DFT results

r²SCAN+rVV10 gives the band of the symmetric Si-H stretch of SiH3 bonded to Ge (one mode per cell) at the reacting site after the step SiH4(g) → SiH3* + H* (at neighbouring atoms of two dimers in one row (bare Ge and bare Ge)) on clean Si(001)-(2×1) surface (2.4 nm² surface cell) (remark: the product may have lower forms) a wave number (harmonic) of 2207 cm^-1, an anharmonic vibrational frequency in the Morse approximation of 2130 cm^-1 and a harmonic frequency with H replaced by D of 1569 cm^-1.